We ran DFT-r2SCAN on ZrTaFeAl3 intermetallic (No. 160) and found that its volume is 15.9 Å³ per atom.
We ran HSEsol on Cu2TlAlSe4 (I-4) and found that its volume is 22.9 Å³ per atom.
When Sc4BiSb3Se4 (I4mm) is calculated with PET-OMat-S (machine-learned potential), the transverse speed of sound in a polycrystal is 2.358 km/s and the elastic Debye temperature is 267.2 K.
We ran DFT-r2SCAN on CaIrGaZn (R3m) and found that its volume is 20.7 Å³ per atom.
We ran WC on Ca2MgNAs (No. 123) (remark: without LO-TO splitting) and found that its highest zone-center phonon frequency is 545 cm⁻¹.
We ran DFT-r2SCAN on the tantalum vanadium carbide Ta2VC3 (No. 129) and found that its formation energy is -0.65 eV per atom.
When Zr8LiPdAg2 intermetallic (No. 139) (+4.5% shear strain between [100] and [001]) is calculated with DFT (LDA), the density of states within about 0.4 eV of the Fermi level is 0.794 states/eV per atom.
When IrRh3 intermetallic (No. 187) is calculated with DFT-r2SCAN, the volume is 13.9 Å³ per atom.
We ran DFT-PBEsol on Be2CdHgSe4 (I-4) (remark: without LO-TO splitting) and found that its highest zone-center phonon frequency is 500 cm⁻¹.
When As3O4I (P4/mmm) is calculated with DFT-PBEsol, the volume is 14.5 Å³ per atom.
When the magnesium cadmium mercury sulfide MgCdHg3S5 (No. 160) is calculated with DFT (LDA) (remark: doubtful: it includes the strain energy of another functional's geometry), the formation energy is -0.57 eV per atom.
We ran vdW-DF-C09 on CdZn4S3Te2 (No. 44) and found that its mean electron effective mass is 0.11 electron masses.
When the cesium tin aluminum fluoride CsSnAlF6 (No. 1) is calculated with DFT-PBEsol (remark: without LO-TO splitting), the highest zone-center phonon frequency is 602 cm⁻¹.
We ran r2SCAN+rVV10 on the beryllium mercury zinc sulfide BeHgZn2S4 (No. 160) and found that its theoretical smallest direct gap is 1.342 eV.
We ran DFT-PBEsol on Zr3Sc3Ru2Pd4 intermetallic (No. 139) (+0.8% biaxial strain in the (110) plane) and found that its volume is 17.4 Å³ per atom.
We ran PBEsol+DMFT on CoPSe (cobalt phosphoselenide) (No. 198) and found that its largest lasting moment of a d shell in the paramagnet is 0.000 μB and its largest instantaneous moment of a d shell is 1.322 μB.